Simulation summary

Q: What does r2SCAN+D3(BJ)-ATM give for a neutral Ti vacancy in MgLu2TiO6 in P21/c (40-atom cell)?
A: The total spin moment m_s of the cell is 4 Bohr magnetons and the maximum atom-resolved spin moment is 0.659 Bohr magnetons.

Task: estimate the r²SCAN result for TiRh3In2 in Cmmm.
Answer: computed electronic band gap 0.0 eV